At the PET-OMAD-S (machine-learned potential) level, Ti2AuB2 [Cmmm] shows a GH of 104.5 GPa, a VRH Young's modulus of 264.4 GPa, a polycrystalline Poisson's ratio ν (Hill average) of 0.265, a longitudinal sound speed in the polycrystalline material of 5.997 km/s, a transverse elastic wave velocity in the polycrystal of 3.393 km/s and a Debye temperature ΘD from the average sound velocity of 497.8 K. According to DFT-PBEsol, TlPbGaBr₆ [P3] has a GH of 5.28 GPa, a VRH Young's modulus of 12.86 GPa, a C11 of 26.74 GPa, a C12 of 15.49 GPa and a C13 of 1.09 GPa.